β-GaSe (P63/mmc) (+2.25% shear strain between [1-100] and [0001]) was studied in LDA, where its reciprocal of the direction-averaged inverse hole effective mass equals 0.194 m_0, its elastic strain energy equals 0.350 meV/atom and its shear component of the stress tensor equals 0.210 GPa. Measurements on unstrained GaSe (hexagonal, P63/mmc) find a hole mass of 0.2 m_e (along c).
stannite Cu2ZnSiS4 (I-42m) was studied in PBEsol+U, where its reciprocal of the direction-averaged inverse hole effective mass equals 0.490 m_0.
Within mBJ, thortveitite-type indium disilicate (+2% (001) biaxial strain, out-of-plane dimension fixed) (remark: doubtful) is found to have a reciprocal of the direction-averaged inverse hole effective mass of 2.829 m_0.
orthorhombic GeSiO4 (Cmmm) (uniaxial strain ∥ [100]: +0.8%) was studied in revPBE+D3(BJ), where its reciprocal of the direction-averaged inverse hole effective mass equals 1.325 m_0, its elastic strain energy equals 0.779 meV/atom and its uniaxial stress (+ tensile, − compressive) equals 3.740 GPa.
rhombohedral Al4In3P3As4 (R3m) (under 3 GPa) was studied in PBE+D3(BJ), where its reciprocal of the direction-averaged inverse hole effective mass equals 0.283 m_0.
trigonal Cu2InGaO4 (copper indium gallium oxide) (P-3m1) was studied in mBJ (remark: doubtful), where its reciprocal of the direction-averaged inverse hole effective mass equals 3.944 m_0.
trigonal Zn2SeTe (P3m1) was studied in GGA-PBEsol, where its reciprocal of the direction-averaged inverse hole effective mass equals 0.205 m_0, its GH equals 25.24 GPa, its E_Hill equals 65.82 GPa, its elastic stiffness constant C11 equals 91.28 GPa and its elastic stiffness constant C12 equals 41.31 GPa.
Within AM05, tetragonal AlGa4P2As3 (I-4m2) is found to have a reciprocal of the direction-averaged inverse hole effective mass of 0.167 m_0.